formula  space group  system  method  remark  e²qQ/h (⁹¹Zr) [MHz]  Voronoi atomic spin population ρ [electrons]
ZrHfO4  Pc, no. 7  oxygen–zirconium divacancy (V_O–V_Zr), polar orthorhombic phase, Hf and Zr in alternate (001) planes, charge -1, spin 1/2, on the O site with 1 Hf and 2 Zr at a mean 2.11 Å, about C1 symmetry, nucleus: Zr with 8 O at 2.04 to 2.73 Å, 2.73 Å from the atom with the most spin  r²SCAN on HSE06 geometries  this charge is never the stable one  -22.8  -0.008